compound & symmetry & theory & result \\
\hline
LaPdZn & Pnma & r2SCAN & mean atomic volume 21.5 Å³ per atom \\
TaPt6Al & P4/mmm & r2SCAN & computed band gap in the presence of spin-orbit coupling 0.00 eV \\
La$_2$MgCSb & P4/mmm & r2SCAN & color coordinate L* 66; color coordinate a* -3; CIELAB b* (+ yellow, − blue) -3; colour coordinate C* (CIELAB) 4 \\
C$_{10}$H$_{22}$Br$_2$N$_2$ & C2/c & HSE06 & computed bandgap 6.22 eV \\
LaCeMg2Hg4 & R-3m & r2SCAN & formation energy per atom -0.53 eV per atom \\
Hf$_3$Co$_2$Si$_3$ & Cmcm & r2SCAN & elastic tensor component C$_{44}$ 105 GPa; elastic tensor component C$_{55}$ 125 GPa; elastic tensor component C$_{66}$ 136 GPa \\
Ca$_2$Pd$_3$Al$_9$ & Cmcm & r2SCAN & formation energy per atom -0.66 eV per atom \\
ZnBeTe$_2$ & R3m & r2SCAN+rVV10 & energy separation between the two highest valence bands 0.00 eV \\